Calculated properties

Ho-doped monoclinic ZrO2 (P21/c) with Ho on 6.25% of cation sites and charge-compensating vacancies on 1.56% of O sites, stress-free, one quasi-random Zr30Ho2O63 cell
functional: r2SCAN+rVV10
ECN of Ho: 6.8
average bond length lav of Ho: 2.271 Å
ECN of Zr: 6.6
average bond length lav of Zr: 2.138 Å
ECN of O: 3.4
average bond length lav of O: 2.145 Å